Task: estimate the the learned potential PET-MAD (on structures that it relaxed and DFT didn't) result for Cu₄Hg₂Cd₅S₉ (C2, monoclinic) (ion: Cu, by: vacancy).
Answer: MLIP energy barrier for copper migration via the vacancy mechanism 0.19 eV